Computed values

HfTiO4 (Pc, monoclinic) (-1% biaxial strain in the (001) plane) was studied in GGA-PBE, where its electron effective mass equals 1.89 m_e.